Al in Fm-3m, in uniaxial strain normal to (100), lateral lattice held / r2SCAN / bond length d of the most stretched Al–Al pair at a tensile strain of 15% 3.039 angstrom / bond length d of the most stretched Al–Al pair at a tensile strain of 18% 3.084 angstrom / bond length d of the most stretched Al–Al pair at a tensile strain of 21% 3.130 angstrom